DFT results

Task: estimate the vdW-DF2 result for a neutral V_O center (site 3 of 3) in BaCoS₂O₈ (space group C2/m, #12) (36-atom cell).
Answer: calculated largest E_g near the Fermi energy 0.521 eV and calculated HOMO-LUMO gap 0.521 eV